In6S5Te, 2D sheet by HSEsol -> theoretical energy gap 2.75 eV
Cu2Sb2Sr (space group #129) by r2SCAN -> DOS within ~0.4 eV of E_F 0.274 states/eV per atom
cobalt, (0001) slab, approx. thickness 12 Å, Ru instead of the outermost Co by PBE -> work function φ 5.06 eV
Cu2Al3 (space group P-3m1), (10-10) surface, 10.8 Å film by LDA (remark: doubtful: the k-mesh, or the interpolation on it, may be too coarse) -> DOS within ~0.2 eV of E_F 0.347 states/eV per atom
TaSiC2 (space group R3m), P substituting for Si, 1 in 7 by PBE -> lattice parameter a 3.192 angstrom, unit-cell edge length c 16.81 angstrom, average distance from the dopant site to its 4 nearest neighbors 1.850 angstrom, change in average atomic volume -0.682 %
GeSi5 (space group P3m1), (11-20) surface, 7.8 Å film, hydrogen-capped by PBE0@PBE -> theoretical direct gap E_g,dir 2.511 eV
AgZr2 (space group #139), (001) facet, 18.2 Å slab by PBE -> mean nearest-neighbour (NN) spacing 3.017 angstrom, extent of the slab's atomic coordinates along the surface normal 15.88 angstrom, minimum distance between any two atoms 2.995 angstrom
PdSeTe (space group #12), (010) facet, 7.9 Å slab by PBE -> surface energy σ 0.61 J/m^2